formula; system; functional; remark; result
amorphous HfO₂ film surface with an areal OH density of 6.7/nm²; "reaction [C2H5O]* + HfI4 → I* + [C2H5O]HfI3 at a full inhibitor layer of ethanol (bound by EtOH + OH* → C2H5O* + H2O; 5.9 per nm²), 1.19 nm² periodic slab, gas held at 10 Pa"; transition-state theory on ωB97M-V//r2SCAN+rVV10; "not checked against measurements; from a constrained structure, not a true saddle; in the adsorbed product the ligand only bridges to the surface; one patch of a glass that a learned potential made; the products lie above the transition state; with estimated vibrations"; decadic logarithm of the reverse reaction rate constant, k in s⁻¹, at 250 °C 10.6
amorphous SiO₂ film surface with an areal OH density of 4.1/nm²; "reaction [C4H9O3P]H* + Hf(NMe2)4 → [C4H9O3P]Hf(NMe2)3* + HNMe2 (Hf(NMe2)4 = tetrakis(dimethylamido)hafnium) at a full inhibitor layer of butylphosphonic acid (bound by BuPO3H2 + OH* → PC4H10O3* + H2O; 3.4 per nm²), 1.45 nm² periodic slab, gas held at 10 Pa"; transition-state theory on ωB97M-V//r2SCAN+rVV10; "not checked against measurements; a chelated product may be lower; from a constrained structure, not a true saddle; one patch of a glass that a learned potential made; the slab has a lower form; the top may be a constrained point on the way into the layer; with estimated vibrations"; decadic logarithm of the reverse reaction rate constant, k in s⁻¹, at 250 °C -8.6
bare Mo(110) surface; "reaction C4H10O3P* → C4H10O2P* + O* at a full inhibitor layer of butylphosphonic acid (bound by BuPO3H2 → PC4H10O3* + ½ H2; 5.9 per nm²), 1.54 nm² supercell"; transition-state theory on optB88-vdW//r2SCAN+rVV10; "r2SCAN+rVV10 missed its lab check on layers' densities and losses; a structure isn't fully relaxed; other bonds change too; the products may lie far above their lowest places"; decadic logarithm of the reverse reaction rate constant, k in s⁻¹, at 250 °C 0.8
bare Ru(0001) surface; "reaction [C2H5O]* + HfCl4 → Cl* + [C2H5O]HfCl3* at a full inhibitor layer of ethanol (bound by EtOH → C2H5O* + ½ H2; 5.7 per nm²), less one molecule per cell,, 1.57 nm² periodic slab, gas held at 10 Pa"; transition-state theory on r2SCAN+rVV10; "not checked against measurements; an unconfirmed saddle; with estimated vibrations"; "decadic logarithm of the reverse reaction rate constant, k in s⁻¹, at 250 °C 10.4; log10 of the probability of reaction per gas-surface collision at 250 °C 0.0"
clean (100)-oriented TiN surface; "reaction MoO2Br2 → MoO2Br* + Br* at a full inhibitor layer of acetylacetone (enol) (bound by Hacac → C5H7O2* + ½ H2; 3.4 per nm²), less one molecule per cell,, 1.78 nm² periodic slab, gas held at 10 Pa"; transition-state theory on optB88-vdW//r2SCAN+rVV10; "not checked against measurements; from a constrained structure, not a true saddle; the top may be a constrained point on the way into the layer; with estimated vibrations"; "decadic logarithm of the reverse reaction rate constant, k in s⁻¹, at 400 °C -11.7; log10 of the probability of reaction per gas-surface collision at 400 °C 0.0"
bare W(110); reaction APTES → Si(OEt)2(C3H8N)* + OEt* (APTES = (3-aminopropyl)triethoxysilane), 1.13 nm² cell, gas at 10 Pa; transition-state theory on optB88-vdW//r2SCAN+rVV10; r2SCAN+rVV10 missed its lab check on sticking probabilities; "decadic logarithm of the reverse reaction rate constant, k in s⁻¹, at 250 °C 2.6; log10 of the probability of reaction per gas-surface collision at 250 °C 0.0"
amorphous Al₂O₃ film surface with an areal OH density of 7.2/nm²; "reaction MoCl5 → MoCl4* + Cl* at a full inhibitor layer of iodoethane (bound by EtI + H* → C2H5* + HI; 4.5 per nm²), less one molecule per cell,, 1.11 nm² periodic slab, gas held at 10 Pa"; transition-state theory on rev-vdW-DF2//r2SCAN+rVV10; "not checked against measurements; a higher saddle may lie on the way; a product has no bond to the surface, and might desorb; a surface atom is drawn up, over an unknown barrier; an unconfirmed saddle; one patch of a glass that a learned potential made; other bonds change too; the slab has a lower form; with estimated vibrations"; decadic logarithm of the reverse reaction rate constant, k in s⁻¹, at 400 °C 2.1